DFT results

- HfMoSi (Pnma), elements: metals: DFT (r2SCAN) energy of the cheapest swap of two unlike atoms 1.50 eV
- Hf5Sn3 (P6_3/mcm), elements: metals: DFT (r2SCAN) energy of the cheapest swap of two unlike atoms 3.06 eV
- FeSn4 (P4/mmm): DFT (r2SCAN) energy of the cheapest swap of two unlike atoms 2.60 eV
- RbCu2PaS4 (C2/m), elements: metals: DFT (r2SCAN) (remark: another defect is cheaper) energy of the cheapest swap of two unlike atoms 2.92 eV